Sc4Co2Ag (space group R-3m) was studied in r2SCAN, where its states at the Fermi level per eV per atom of its element (Sc 3d) equals 0.59, its states at the Fermi level per eV per atom of its element (Co 3d) equals 0.26 and its states at the Fermi level per eV per atom of its element (Ag 4d) equals 0.052.
PdTcI₆ (space group C2/m) was studied in r2SCAN+rVV10 shifted to the HSE06 gap, where its theoretical onset above band gap equals 0.20 eV, its onset of direct absorption at 10 per μm equals 1.46 eV, its direct absorption at 589 nm equals 29 per μm and its efficiency of an ideal solar cell 0.5 μm thick by direct absorption equals 26.2 %.
Fr₃FeCl₅ (space group I4/mcm) was studied in r2SCAN+U+rVV10, where its volume equals 35 Å³/atom.
CsCaPSe₄ (space group P2₁/m) was studied in r2SCAN+rVV10, where its quadrupole coupling size (Ca) equals 1.47 MHz, its highest NQR line (Ca) equals 0.285 MHz, its field gradient Vzz (P) equals -0.26 ×10²¹ V/m² and its field gradient's asymmetry (P) equals 0.87.